We ran DFT-r2SCAN on Sc incorporated on the Hf sublattice (Sc_Hf) (15-fold site) in Hf2TiPd4As4 [No. 1] (1 of 6 replaced) and found that its lattice constant a is 3.864 Å, its lattice constant b is 6.488 Å, its lattice constant c is 7.663 Å, its mean distance from the doped site to its 15 nearest neighbours is 3.061 Å and its change in volume per atom is 0.018 %.
We ran DFT-r2SCAN on Hf incorporated on the Ti sublattice (Hf_Ti) in Sr3Ti2AlO9 [No. 164] (1 of 6 replaced) and found that its density of states within about 0.4 eV of the Fermi level is 0.380 states/eV per atom.
When In3B2P2As3 [No. 44] is calculated with MACE-MPA-0 (machine-learned potential), the volume is 21.4 Å³ per atom.
We ran r²SCAN+rVV10 on a neutral Ta vacancy (V_Ta) in HfZrTa2Te8 [No. 164] (calculated in a cell of 36 atoms) and found that its density of states within about 0.4 eV of the Fermi level is 0.435 states/eV per atom.
We ran HSE03 on a (11-20)-oriented surface of InGa3N2As2 [No. 156] (9.1 Å thick film) and found that its computed band gap is 0.41 eV.
When K3Ag3Os3I2Cl16 [No. 1] (two solute atoms near each other) is calculated with DFT-PBEsol, the net spin moment of the cell is 6 μB, the largest spin moment on one atom is 1.113 μB and the interaction energy of the pair (negative for attraction) is -0.093 eV.
When a neutral N antisite on the As site (N_As) (next to 3 Ga and 1 In) in InGa5N4As2 [No. 8] (36-atom cell, chemical potentials of the pure elements) is calculated with PET-OMAD-S (machine-learned potential), the defect formation energy is -0.89 eV.
We ran DFT-PBEsol on Au substituting for Cu in Ti2CuSn [P4/mmm] (1 in 8) and found that its substitution energy is -0.58 eV.